DFT results

Within ωB97M-V//ωB97X-D3(BJ), gaseous AsH2Cl (name: chloroarsine) is found to have an As 4p character of the orbital vacated on vertical ionization of 40 %, a Cl 3p character of the orbital vacated on vertical ionization of 37 %, an As 4s character of the orbital vacated on vertical ionization of 12 %, a H 1s character of the orbital vacated on vertical ionization of 10 % and an rms radius of the hole orbital for vertical ionization of 1.8 Å. gaseous As(vinyl) (name: vinylarsenic) was studied in ωB97M-V//ωB97X-D3(BJ), where its As 4p character of the orbital vacated on vertical ionization equals 76 %, its C 2p character of the orbital vacated on vertical ionization equals 23 % and its rms radius of the hole orbital for vertical ionization equals 1.9 Å. Within ωB97M-V//ωB97X-D3(BJ), gaseous As(OH) (name: hydroxoarsenic) is found to have an As 4p character of the orbital vacated on vertical ionization of 83 %, an O 2p character of the orbital vacated on vertical ionization of 15 % and an rms radius of the hole orbital for vertical ionization of 1.5 Å. gaseous AsH2(tBu) (name: (tert-butyl)arsine) was studied in ωB97M-V//ωB97X-D3(BJ), where its As 4p character of the orbital vacated on vertical ionization equals 62 %, its C 2p character of the orbital vacated on vertical ionization equals 19 %, its H 1s character of the orbital vacated on vertical ionization equals 9 %, its As 4s character of the orbital vacated on vertical ionization equals 9 % and its rms radius of the hole orbital for vertical ionization equals 1.9 Å. gaseous AsH(CF3) (name: hydrido(trifluoromethyl)arsenic) was studied in ωB97M-V//ωB97X-D3(BJ), where its As 4p character of the orbital vacated on vertical ionization equals 94 % and its rms radius of the hole orbital for vertical ionization equals 1.5 Å.